Within rev-vdW-DF2, an ordered monolayer of the amine C6H7N (R-NH2 → RNH2*, R = phenyl) on adsorbate-free Co(0001) surface (3.17 molecules per nm², 1 per cell) (remark: not checked against measurements) is found to have an energy of reaction per attached molecule starting from the unfunctionalised substrate and the gas (negative if downhill) of -1.10 eV, an energy change per unit area on reaction of the gas with the uncoated surface (negative if energy is released) of -3.5 eV/nm² and a WF of the uncoated surface of 5.23 eV.
An ordered monolayer of the aminosilane C14H16F17NSi (O-H* + R-SiMe2(NMe2) → O-SiMe2R* + HNMe2, R = 1H,1H,2H,2H-perfluorodecyl) on OH-terminated α-Al2O3(0001) with a bridging OH density of 15.3 nm⁻² (2.56 molecules per nm², 2 per cell) was studied in rev-vdW-DF2 (remark: not checked against measurements), where its energy of reaction per attached molecule starting from the unfunctionalised substrate and the gas (negative if downhill) equals -0.93 eV and its energy change per unit area on reaction of the gas with the uncoated surface (negative if energy is released) equals -2.4 eV/nm².
Within optB88-vdW on rev-vdW-DF2 geometries, an ordered monolayer of the amine C8H19N (R-NH2 → RNH2*, R = octyl) on bare monoclinic HfO2(001) substrate (2.53 molecules per nm², 2 per cell) (remark: not checked against measurements; includes a rearrangement of the surface) is found to have an energy of reaction per attached molecule starting from the unfunctionalised substrate and the gas (negative if downhill) of -2.63 eV.
An ordered monolayer of the amine C18H39N (R-NH2 → RNH2*, R = octadecyl) on bare W(110) (4.04 molecules per nm², 2 per cell) was studied in rev-vdW-DF2 (remark: not checked against measurements), where its energy of reaction per attached molecule starting from the unfunctionalised substrate and the gas (negative if downhill) equals -2.61 eV, its energy change per unit area on reaction of the gas with the uncoated surface (negative if energy is released) equals -10.5 eV/nm² and its WF of the uncoated surface equals 5.07 eV.
An ordered monolayer of the aminosilane C16H37NSi (O-H* + R-SiMe2(NMe2) → O-SiMe2R* + HNMe2, R = dodecyl) on α-SiO2(0001) (quartz) bearing 9.7 geminal Si-OH groups per nm² (1.95 molecules per nm², 2 per cell) was studied in rev-vdW-DF2 (remark: not checked against measurements), where its energy of reaction per attached molecule starting from the unfunctionalised substrate and the gas (negative if downhill) equals -1.31 eV and its energy change per unit area on reaction of the gas with the uncoated surface (negative if energy is released) equals -2.6 eV/nm².
Within optB88-vdW on rev-vdW-DF2 geometries, an ordered monolayer of the carboxylic acid C9H18O2 (R-COOH → RCOO* + ½ H2, R = octyl) on bare Au(111) (4.58 molecules per nm², 1 per cell) (remark: not checked against measurements; without the herringbone reconstruction) is found to have an energy of reaction per attached molecule starting from the unfunctionalised substrate and the gas (negative if downhill) of -0.69 eV.
Within r²SCAN+rVV10 on rev-vdW-DF2 geometries, an ordered monolayer of the phosphonic acid C18H39O3P (R-PO(OH)2 → RPO3H* + ½ H2, R = octadecyl) on adsorbate-free Cu(111) surface (5.21 molecules per nm², 2 per cell) (remark: not checked against measurements) is found to have an energy of reaction per attached molecule starting from the unfunctionalised substrate and the gas (negative if downhill) of -3.12 eV and a WF of the uncoated surface of 4.95 eV.
Within optB88-vdW on rev-vdW-DF2 geometries, an ordered monolayer of the thiol C12H23F3S (R-SH → RS* + ½ H2, R = 12,12,12-trifluorododecyl) on adsorbate-free Mo(110) surface (4.77 molecules per nm², 1 per cell) (remark: not checked against measurements) is found to have an energy of reaction per attached molecule starting from the unfunctionalised substrate and the gas (negative if downhill) of -3.75 eV.
Within r²SCAN+rVV10 on rev-vdW-DF2 geometries, an ordered monolayer of the thiol C6H6S (R-SH → RS* + H*, R = phenyl, H* on a surface anion) on bare anatase TiO2(101) (2.58 molecules per nm², 1 per cell) (remark: not checked against measurements; protons moved, so the layer isn't quite the equation's product) is found to have an energy of reaction per attached molecule starting from the unfunctionalised substrate and the gas (negative if downhill) of -1.36 eV.
Within r²SCAN+rVV10 on rev-vdW-DF2 geometries, an ordered monolayer of the phosphonic acid C4H11O3P (R-PO(OH)2 → RPO3H* + ½ H2, R = butyl) on adsorbate-free Ta(110) surface (5.21 molecules per nm², 2 per cell) (remark: not checked against measurements; a proton has passed between the heads, so the equation gives their average form) is found to have an energy of reaction per attached molecule starting from the unfunctionalised substrate and the gas (negative if downhill) of -3.34 eV.
An ordered monolayer of the carboxylic acid C5H10O2 (R-COOH → RCOO* + H*, R = butyl, H* on a surface anion) on bare monoclinic ZrO2(-111) substrate (2.25 molecules per nm², 1 per cell) was studied in rev-vdW-DF2 (remark: not checked against measurements), where its energy of reaction per attached molecule starting from the unfunctionalised substrate and the gas (negative if downhill) equals -2.69 eV and its energy change per unit area on reaction of the gas with the uncoated surface (negative if energy is released) equals -6.1 eV/nm².
An ordered monolayer of the phosphonic acid C2H7O3P (R-PO(OH)2 → RPO3H* + ½ H2, R = ethyl) on adsorbate-free Ru(0001) surface (4.54 molecules per nm², 2 per cell) was studied in r²SCAN+rVV10 on rev-vdW-DF2 geometries (remark: not checked against measurements), where its energy of reaction per attached molecule starting from the unfunctionalised substrate and the gas (negative if downhill) equals -2.54 eV and its WF of the uncoated surface equals 5.16 eV.
An ordered monolayer of the sulfonic acid C10H5F17O3S (R-SO3H → RSO3* + H*, R = 1H,1H,2H,2H-perfluorodecyl, H* on a surface anion) on bare monoclinic WO3(001) substrate (3.69 molecules per nm², 2 per cell) was studied in BEEF-vdW on rev-vdW-DF2 geometries (remark: not checked against measurements; protons moved, so the layer isn't quite the equation's product), where its energy of reaction per attached molecule starting from the unfunctionalised substrate and the gas (negative if downhill) equals -1.82 eV.
Within r²SCAN+rVV10 on rev-vdW-DF2 geometries, an ordered monolayer of the phosphonic acid C2H7O3P (R-PO(OH)2 → RPO3H* + H*, R = ethyl, H* on a surface anion) on bare Cu2O(111) surface (3.23 molecules per nm², 1 per cell) (remark: not checked against measurements; a non-stoichiometric surface may be more stable; includes a rearrangement of the surface) is found to have an energy of reaction per attached molecule starting from the unfunctionalised substrate and the gas (negative if downhill) of -2.46 eV.
An ordered monolayer of the phosphonic acid C11H25O3P (R-PO(OH)2 → RPO3H* + ½ H2, R = undecyl) on bare TiN(100) surface (3.74 molecules per nm², 1 per cell) was studied in BEEF-vdW on rev-vdW-DF2 geometries (remark: not checked against measurements), where its energy of reaction per attached molecule starting from the unfunctionalised substrate and the gas (negative if downhill) equals -3.27 eV and its WF of the uncoated surface equals 3.15 eV.
Within r²SCAN+rVV10 on rev-vdW-DF2 geometries, an ordered monolayer of the carboxylic acid C9H18O2 (R-COOH → RCOO* + ½ H2, R = octyl) on bare Ag(111) (3.97 molecules per nm², 2 per cell) (remark: not checked against measurements) is found to have an energy of reaction per attached molecule starting from the unfunctionalised substrate and the gas (negative if downhill) of -1.05 eV and a WF of the uncoated surface of 4.55 eV.